Simulation summary

| Compound | Symmetry | Theory | HSE06-D4 Ead of H [eV] |
|---|---|---|---|
| beta-Mo₂N(001) slab | - | the study of adsorption in HSE06+D4 (starting from r²SCAN's structures) | -0.52 |
| RhSe₈Ti₄(0001) slab | No. 164 | the study of adsorption in HSE06+D4 (starting from r²SCAN's structures) | -0.29 |